{"compound": "F-covered RuAl(110) at a coverage of 16.0 F atoms/nm², starting from the clean surface", "system": "removal of one surface atom as AlF3(g), 1.00 nm² cell", "method": "rev-vdW-DF2//r²SCAN+rVV10", "remark": "not checked against measurements; a rebuilt layer, which a real surface needn't reach; an upper bound; r2SCAN+rVV10's magnetism here may be an artefact", "removal energy at the easiest site found, with any ligands taken from the surface [eV]": 2.35}
{"compound": "I/Ag(111) with 3.5 I atoms nm⁻² adsorbed on the originally clean surface", "system": "removal of one surface atom as AgI(g), 0.86 nm² cell", "method": "rev-vdW-DF2//r²SCAN+rVV10", "remark": "not checked against measurements; an upper bound", "removal energy at the easiest site found, with any ligands taken from the surface [eV]": 3.34}
{"compound": "hydroxylated rutile SnO2(110), with 4.7 terminal OH and 4.7 bridging OH per nm², after adsorbing 0.8 HF per nm²", "system": "removal of one surface atom as H2O(g), 1.29 nm² cell", "method": "rev-vdW-DF2//r²SCAN+rVV10", "remark": "not checked against measurements; an upper bound; sensitive to the slab's thickness", "removal energy at the easiest site found, with any ligands taken from the surface [eV]": 0.59}
{"compound": "Si(100)-(2×1), with one OH and one H on each dimer, and every OH on the same side of the row, after replacing 3.4 OH per nm² by F", "system": "removal of one surface atom as SiF(g), 1.18 nm² cell", "method": "r²SCAN+rVV10", "remark": "not checked against measurements; an upper bound", "removal energy at the easiest site found, with any ligands taken from the surface [eV]": 6.25}
{"compound": "H-passivated Si₀.₅Ge₀.₅(100)-2×1 (1 H/dimer atom) at an added O coverage of 19.6 atoms nm⁻²", "system": "removal of one surface atom as SiH(g), 1.23 nm² cell", "method": "HSE06//r²SCAN+rVV10", "remark": "not checked against measurements; a rebuilt layer, which a real surface needn't reach; an upper bound; one random arrangement of the alloy", "removal energy at the easiest site found, with any ligands taken from the surface [eV]": 7.72}
{"compound": "Cl/Al(100) with 9.4 Cl atoms nm⁻² adsorbed on the originally clean surface", "system": "removal of one surface atom as AlCl2(g), 1.27 nm² cell", "method": "r²SCAN+rVV10", "remark": "not checked against measurements; a rebuilt layer, which a real surface needn't reach; an upper bound", "removal energy at the easiest site found, with any ligands taken from the surface [eV]": 2.39}
{"compound": "AlN(10-10), with one F on each top Al and one H on each top N, after adsorbing 4.3 HF per nm²", "system": "removal of one surface atom as NH3(g), 0.93 nm² cell", "method": "r²SCAN+rVV10", "remark": "not checked against measurements; a rebuilt layer, which a real surface needn't reach; an upper bound", "removal energy at the easiest site found, with any ligands taken from the surface [eV]": 1.74}
{"compound": "germanium (100) surface, initially bare with p(2×2) buckled dimers, after adsorption of 6.3 × 10¹⁴ HBr molecules/cm²", "system": "removal of one surface atom as GeBr2(g), 1.28 nm² cell", "method": "RPBE//r²SCAN+rVV10", "remark": "not checked against measurements; a rebuilt layer, which a real surface needn't reach; an upper bound", "removal energy at the easiest site found, with any ligands taken from the surface [eV]": 0.57}
{"compound": "surface formed by adsorbing 14.2 F per nm² on clean NiSi(010) (Miller indices in the Pnma cell whose shortest axis is b)", "system": "removal of one surface atom as SiF4(g), 1.13 nm² cell", "method": "RPBE//r²SCAN+rVV10", "remark": "not checked against measurements; a rebuilt layer, which a real surface needn't reach; an upper bound; the starting surface has a lower form", "removal energy at the easiest site found, with any ligands taken from the surface [eV]": -0.07}
{"compound": "Al₂O₃ (amorphous, initially bare) after 2-for-1 substitution of Cl for O at 7.2 O sites per square nanometer", "system": "removal of one surface atom as AlCl3(g), 1.11 nm² cell", "method": "HSE06//r²SCAN+rVV10", "remark": "not checked against measurements; a rebuilt layer, which a real surface needn't reach; an upper bound; one patch of a glass that a learned potential made", "removal energy at the easiest site found, with any ligands taken from the surface [eV]": 0.61}
{"compound": "F-covered InP(110) at a coverage of 8.2 F atoms/nm², starting from the clean surface", "system": "removal of one surface atom as InF(g), 1.47 nm² cell", "method": "rev-vdW-DF2//r²SCAN+rVV10", "remark": "not checked against measurements; a rebuilt layer, which a real surface needn't reach; an upper bound", "removal energy at the easiest site found, with any ligands taken from the surface [eV]": 2.94}
{"compound": "initially bare NiAl(110), after adsorbing 17.3 Cl per nm²", "system": "removal of one surface atom as AlCl3(g), 0.92 nm² cell", "method": "r²SCAN+rVV10", "remark": "not checked against measurements; a rebuilt layer, which a real surface needn't reach; an upper bound; r2SCAN+rVV10's magnetism here may be an artefact", "removal energy at the easiest site found, with any ligands taken from the surface [eV]": 0.87}
{"compound": "rearranged OH-terminated amorphous InGaZnO₄ after adsorption of 5.2 HCl/nm²", "system": "removal of one surface atom as GaCl3(g), 1.16 nm² cell", "method": "rev-vdW-DF2//r²SCAN+rVV10", "remark": "not checked against measurements; a rebuilt layer, which a real surface needn't reach; an upper bound; one patch of a glass that a learned potential made", "removal energy at the easiest site found, with any ligands taken from the surface [eV]": 4.11}
{"compound": "HF-adsorbed α-quartz SiO₂(0001) (7.0 molecules/nm², initially bare with Si–O–Si termination)", "system": "removal of one surface atom as H2O(g), 1.44 nm² cell", "method": "RPBE//r²SCAN+rVV10", "remark": "not checked against measurements; a rebuilt layer, which a real surface needn't reach; an upper bound", "removal energy at the easiest site found, with any ligands taken from the surface [eV]": -0.19}
{"compound": "bare Ir(100)", "system": "removal of one surface atom as Ir(g), 1.18 nm² cell", "method": "rev-vdW-DF2//r²SCAN+rVV10", "remark": "not checked against measurements; an upper bound", "removal energy at the easiest site found, with any ligands taken from the surface [eV]": 8.44}
{"compound": "F/Cu(110) with 22.3 F atoms nm⁻² adsorbed on the originally clean surface", "system": "removal of one surface atom as CuF2(g), 0.72 nm² cell", "method": "r²SCAN+rVV10", "remark": "not checked against measurements; a rebuilt layer, which a real surface needn't reach; an upper bound", "removal energy at the easiest site found, with any ligands taken from the surface [eV]": 2.96}
{"compound": "GaN(0001), with OH on three in four of the top Ga atoms and H2O on the rest, after adsorbing 7.6 HF per nm²", "system": "removal of one surface atom as NH3(g), 1.05 nm² cell", "method": "r²SCAN+rVV10", "remark": "not checked against measurements; a rebuilt layer, which a real surface needn't reach; an upper bound; the polar slab has an unscreened field; the starting surface has a lower form", "removal energy at the easiest site found, with any ligands taken from the surface [eV]": 0.74}
{"compound": "initially bare m-ZrO₂(-111) at an oxygen replacement density of 6.8 nm⁻², with 2 Cl taking the place of each O", "system": "removal of one surface atom as ZrCl4(g), 1.33 nm² cell", "method": "HSE06//r²SCAN+rVV10", "remark": "not checked against measurements; a rebuilt layer, which a real surface needn't reach; an upper bound", "removal energy at the easiest site found, with any ligands taken from the surface [eV]": 0.37}
{"compound": "initially bare monoclinic HfO2(-111), after adsorbing 3.1 HCl per nm²", "system": "removal of one surface atom as H2O(g), 1.31 nm² cell", "method": "r²SCAN+rVV10", "remark": "not checked against measurements; a rebuilt layer, which a real surface needn't reach; an upper bound", "removal energy at the easiest site found, with any ligands taken from the surface [eV]": 2.16}
{"compound": "initially bare bixbyite In2O3(111), after replacing 5.1 O per nm² by 2 Cl each", "system": "removal of one surface atom as InCl3(g), 1.78 nm² cell", "method": "HSE06//r²SCAN+rVV10", "remark": "not checked against measurements; a rebuilt layer, which a real surface needn't reach; an upper bound", "removal energy at the easiest site found, with any ligands taken from the surface [eV]": 0.33}
{"compound": "initially bare Mo(100), after adsorbing 30.3 F per nm²", "system": "removal of one surface atom as MoF2(g), 0.79 nm² cell", "method": "RPBE//r²SCAN+rVV10", "remark": "not checked against measurements; a rebuilt layer, which a real surface needn't reach; an upper bound; its electronic state is in doubt; r2SCAN+rVV10's magnetism here may be an artefact", "removal energy at the easiest site found, with any ligands taken from the surface [eV]": 2.89}
{"compound": "H-covered TiN(100) at a coverage of 22.4 H atoms/nm², starting from the clean surface", "system": "removal of one surface atom as TiH(g), 0.71 nm² cell", "method": "r²SCAN+rVV10", "remark": "not checked against measurements; a rebuilt layer, which a real surface needn't reach; an upper bound", "removal energy at the easiest site found, with any ligands taken from the surface [eV]": 7.44}
{"compound": "structure obtained from a monolayer of MoS₂ by exchanging 8.6 S/nm² for 2 O apiece", "system": "removal of one surface atom as MoO3(g), 1.40 nm² cell", "method": "HSE06//r²SCAN+rVV10", "remark": "not checked against measurements; a rebuilt layer, which a real surface needn't reach; an upper bound", "removal energy at the easiest site found, with any ligands taken from the surface [eV]": 4.11}
{"compound": "initially bare W(110), after adsorbing 7.1 H per nm²", "system": "removal of one surface atom as W(g), 0.85 nm² cell", "method": "r²SCAN+rVV10", "remark": "not checked against measurements; an upper bound", "removal energy at the easiest site found, with any ligands taken from the surface [eV]": 10.00}